DFT results

## (110) face of silicon capped with chlorine atoms, reaction SiH2(g) + Cl* → SiH2Cl* (insertion in a surface bond) at a surface Si atom, surface cell area 1.25 nm²
r²SCAN+rVV10 results
remark: includes the strain of a crowded layer
r(Si-Si), bond formed, in the product geometry: 2.43 angstrom
Si-Cl internuclear distance across the new bond in the optimized product structure: 2.05 angstrom

## 4H-SiC(0001), with one H on each top Si atom, reaction Si-H* + SiMe3(NMe2) → Si-SiMe3* + HNMe2 (ligand exchange on a hydrogen-ended surface), surface cell area 0.98 nm²
r²SCAN+rVV10 results
remark: on the hexagonally stacked one of this polytype's two terraces
r(Si-Si), bond formed, in the product geometry: 2.49 angstrom